{"compound": "SrCrO2", "space_group": "P4/mmm", "method": "r2SCAN+rVV10", "E_f [eV/atom]": -2.6}